Computed values

Within HSE06, cerium-doped HfO2 in the polar Pca2_1 phase, Ce on 9.38% of cation sites (zero stress, one Hf29Ce3O64 special quasirandom structure (SQS)) (remark: not checked against measurements) is found to have a theoretical band gap (counting any defect levels) of 4.1 eV.